Calculated properties

We ran vdW-DF on HfLi₂Br₆ (space group P3̄1m) and found that its average volume per atom is 29.3 A^3/atom.
We ran PET-MAD-S 1.6 (machine-learned potential) on NiZr₃O (space group Cmcm) ((001)-plane biaxial strain: -2%) and found that its average volume per atom is 15.8 A^3/atom.